DFT results

compound	symmetry	theory	result
B6 Ir1 Os2	Pmmn, orthorhombic	hybrid DFT (HSE06)	calculated band-gap energy 0.00 eV
Ta1 Zn2	Fd-3m, cubic	G0W0@r²SCAN	hot-electron lifetime at 2 eV (G0W0) 8.3 fs; hot-electron inelastic mean free path at 2 eV calculated with G0W0 5.0 nm; hot-electron inelastic mean free path at 5 eV calculated with G0W0 1.2 nm; quasihole lifetime at 2 eV from one-shot GW 3.5 fs; inelastic scattering length of holes at 2 eV in the G0W0 approximation 1.9 nm